Simulation summary

Compound, Case, Functional, Remark, Calculated transition-state band gap at Γ [eV]
amorphous GeSe2, "reaction Ge-Se + H2S → Ge-SH + H-Se of one molecule with one Ge-Se bond, at one 2.39 Å bond picked as typical, with the attacked Ge bonded to 4 Se, and the leaving Se to 1 Se and 1 Ge at an angle of 102° to the bond", r2SCAN+rVV10, a learned potential made the glass; the highest of 3 saddles, 1.10